DFT results

At the DFT-r2SCAN level, an α-FeSi<sub>2</sub>/Si(111) stack, with Ir segregated at the interface shows an interface energy of 0.93 J m⁻².

According to DFT-r2SCAN, a ZrGe<sub>2</sub>/Ga<sub>2</sub>AsP(110) stack has an interface energy of 0.57 J m⁻².

At the DFT-r2SCAN level, an IrSi/Si(110) stack, with Zn segregated at the interface shows an interface energy of 0.99 J m⁻².

At the DFT-r2SCAN level, CaSi on GaAs(110) shows an interface energy of -0.65 J m⁻².

At the DFT-r2SCAN level, a NiSi/Si(001) stack, with Mg segregated at the interface shows an interface energy of 1.24 J m⁻².

According to DFT-r2SCAN, a RhAs/Si(110) stack has an interface energy of 0.08 J m⁻².

At the DFT-r2SCAN level, a CaBi<sub>2</sub>/GaN(10-10) stack shows an interface energy of 0.67 J m⁻².

According to DFT-r2SCAN, a GdB<sub>6</sub>/β-Ga<sub>2</sub>O<sub>3</sub>(100) stack has an interface energy of -2.61 J m⁻².

According to DFT-r2SCAN, a GdB<sub>6</sub>/4H-SiC(0001) stack has an interface energy of 2.16 J m⁻².

According to DFT-r2SCAN, a WSi<sub>2</sub>/Si(111) stack, with Sb segregated at the interface has an interface energy of 1.76 J m⁻².

According to DFT-r2SCAN, a LaRh<sub>3</sub>/GaN(10-10) stack has an interface energy of 0.73 J m⁻².

At the DFT-r2SCAN level, a NiAs<sub>2</sub>/c-BN(001) stack shows an interface energy of 4.74 J m⁻².

According to DFT-r2SCAN, a PtAl<sub>2</sub>/β-Ga<sub>2</sub>O<sub>3</sub>(001) stack has an interface energy of -1.30 J m⁻².

According to DFT-r2SCAN, a HfGe/AlGaSb<sub>2</sub>(001) stack has an interface energy of 0.87 J m⁻².

At the DFT-r2SCAN level, a PtTe<sub>2</sub>/4H-SiC(0001) stack shows an interface energy of 0.88 J m⁻².

According to DFT-r2SCAN, a Li/AlGaN<sub>2</sub>(10-10) stack has an interface energy of 0.25 J m⁻².

According to DFT-r2SCAN, a WC/c-BN(110) stack has an interface energy of 4.42 J m⁻².

According to DFT-r2SCAN, a NbB<sub>2</sub>/AlN(0001) stack has an interface energy of 1.85 J m⁻².

At the DFT-r2SCAN level, a NiSi/Si(111) stack, with P segregated at the interface shows an interface energy of 1.02 J m⁻².

According to DFT-r2SCAN, TiAl on AlSb(110) has an interface energy of 1.06 J m⁻².

At the DFT-r2SCAN level, an Er/SiGe(001) stack shows an interface energy of -3.00 J m⁻².

At the DFT-r2SCAN level, a Zr<sub>5</sub>Pb<sub>3</sub>/ZnSe(001) stack shows an interface energy of -0.21 J m⁻².

At the DFT-r2SCAN level, a HfOs/F-terminated diamond(001) stack shows an interface energy of -1.60 J m⁻².

According to DFT-r2SCAN, a HfB<sub>2</sub>/AlGaAs<sub>2</sub>(110) stack has an interface energy of 1.76 J m⁻².